First-principles data

PBEsol run on rhombohedral Al4C3 in R-3m finished: calculated maximum gap around the Fermi energy = 1.238 eV, calculated HOMO-LUMO energy gap ΔEHL = 1.238 eV [lab value: band gap 3.0 eV (approximate value)]
SevenNet-l3i5+D3(BJ) (machine-learned potential) run on ordered In0.75Ga0.25Te0.25Se0.75 in P3m1 finished: C44 = 5.94 GPa, isotropic Poisson ratio (VRH) = 0.320
MACE-MPA-0 (machine-learned potential) run on HfMgO7Si2 in C2, B incorporated on the Si sublattice, 1 in 6 finished: ΔE_sub = 2.80 eV
MACE-MPA-0 (machine-learned potential) run on β-AlGaO3 in C2/m finished: atomic volume = 10.4 Å³/atom
r2SCAN+D3(BJ)-ATM run on LiNa2O6Rh3 in C2/m, (010) face, 14.1 Å film finished: ionization energy = 3.62 eV
MACE-MPA-0 (machine-learned potential) run on Sn2GeSeTe2 in P3m1 finished: shear modulus (VRH average) = 12.25 GPa, aggregate Young's modulus Y (VRH) = 31.62 GPa, C11 = 59.28 GPa, C12 = 19.23 GPa, C13 = 19.13 GPa, C33 = 22.49 GPa
MS2 run on AgCl2Li in P4/mmm, (110) face, 10.7 Å film finished: ionization energy = 5.10 eV
MS2 run on Cs2Se4Si in P-1, Ga incorporated on the Si sublattice, 1 in 4 (remark: doubtful: it includes the strain energy of another functional's geometry) finished: ΔE_sub = 1.11 eV
PBEsol run on CuPt-ordered In0.5Ga0.5P in R3m, (11-20) face, 4.0 Å film finished: surface energy = 0.66 J/m²
PET-MAD-S 1.6+D3(BJ) (machine-learned potential) run on Cd2Te3Zn in P3m1 finished: atomic volume = 32.3 Å³/atom
LAK run on γ-AlLiO2, (001) face, 6.3 Å film finished: ionization energy = 6.72 eV
PBEsol run on Ba3HfO9Ti2 in Cm, neutral Ba vacancy (site 1 of 3), 30-atom cell finished: mean outward relaxation of the nearest neighbours around the defect = 0.024 angstrom, maximum host-atom displacement = 0.165 angstrom
TPSS run on hexagonal SZn finished: calculated maximum gap around the Fermi energy = 2.294 eV, calculated HOMO-LUMO energy gap ΔEHL = 2.294 eV [lab value: band gap 3.91 eV (2H, 2 K, gap at Gamma)]
PBE run on CoSiTi in P31m finished: a-axis lattice constant = 6.024 angstrom, lattice constant c = 3.714 angstrom
PBE run on C2TaV in P4/mmm, (110) face, 6.5 Å film finished: work function φ = 3.76 eV
PBEsol run on InSiGeNbO8 in I-4m2 finished: formation energy from the elements = -2.21 eV per atom
r²SCAN run on TaSe2, neutral Ta vacancy in a sheet, 36-atom cell finished: work function φ = 4.99 eV
PBE run on Hf2TiCN2 in Imm2 finished: atomic volume = 11.4 Å³/atom
PET-OMat-S (machine-learned potential) run on ordered ZnSe0.5Te0.5 in R3m, Sb incorporated on the Se sublattice, 1 in 7 finished: ΔE_sub = 1.70 eV
vdW-DF-cx run on wurtzite GaN, (10-10) face, 8.3 Å film finished: surface energy = 1.92 J/m²
PBE run on Al6PSb5 in Cm finished: formation energy from the elements = -0.22 eV per atom
PET-OMat-S (machine-learned potential) run on ordered Hf0.5Ti0.5GeSi in C2 finished: atomic volume = 16.2 Å³/atom
PBE+D2 run on ordered AlP0.5As0.5 in P3m1, (11-20) face, 9.9 Å film (remark: doubtful: it includes the strain energy of another functional's geometry) finished: surface energy = 0.87 J/m²
PBE run on rock-salt OZn, (110) face, 7.7 Å film finished: mean distance to the closest neighbouring atom = 2.084 angstrom, height difference between the highest and lowest nuclei in the film = 6.000 angstrom, minimum atomic pair distance r_min = 2.061 angstrom